First-principles data

Q: What does r2SCAN+rVV10 give for the band of the Hf-N stretch of N bonded to two C and Hf (mixed with the rock of CH3 bonded to C; rock of CH3 bonded to N; 2 modes per cell) at the reacting site after the step N-H* + Hf(NEtMe)4 → N-Hf(NEtMe)3* + HNEtMe on (101)-oriented alpha-cristobalite SiO₂ with 4.9 surface NH₂ sites per nm² (in-plane cell area of 1.6 nm²) (remark: one of several forms of this termination; the product may have lower forms)?
A: The mean length of the stretching bonds is 2.063 Å, the Cartesian force constant between the bond's two atoms (along the bond) is 15.1 eV/Å² and the share of the named motion in the band is 24 %.